| formula | space group | system | theory | remark | result |
|---|---|---|---|---|---|
| Ga4Al3N7 | Cm | - | DFT-PBEsol | - | shear modulus (Hill average) 110.5 GPa; Young's modulus (Hill average) 278.6 GPa; Poisson's ratio (Hill average) 0.260; Vickers hardness (empirical estimate) 16.69 GPa |
| GaCdNO | Pca2_1, no. 29 | In_Ga, sublattice concentration 1/8 | DFT (LDA) | doubtful: it includes the strain energy of another functional's geometry | substitution energy 1.41 eV |